r2SCAN+rVV10 predicts that AuGeSe3 (C2/m) has a mean Bader basin volume (Au) of 22.6 Å³, a mean Bader basin volume (Ge) of 16.3 Å³ and a mean Bader basin volume (Se) of 29.1 Å³.